DFT results

(101) Ta5Rh4Pd surface (P4/mmm, no. 123), 8.4 Å film | HSE06 (remark: doubtful: it includes the strain energy of another functional's geometry) | surface energy 2.75 J/m²